orthorhombic Ca3LuRh6Y2 (space group No. 65); r2SCAN; theoretical density 7.698 g cm⁻³; mean nearest-neighbour distance 2.896 Å; lattice parameter a 4.797 Å; cell length b 14.40 Å; unit cell dimension c 6.810 Å; mean bond length at the Y site for 8-fold coordination 2.882 Å
orthorhombic CaMgO2 (space group No. 59), +1.6% biaxial strain in the (001) plane; AM05; atomic volume 12 A^3/atom
tetragonal HfInIr2 (space group No. 123); PBEsol; elastic stiffness coefficient c13 176.8 GPa; elastic stiffness coefficient c33 344.7 GPa; elastic stiffness coefficient c44 93.40 GPa; ħω_p (directional average) 4.585 eV; intraband plasma frequency ω_p (E ∥ ab) 2.422 eV; Drude plasma energy ħω_p along the c axis 7.164 eV
rhombohedral InKO2 (space group No. 160); r2SCAN; computed bandgap 2.9 eV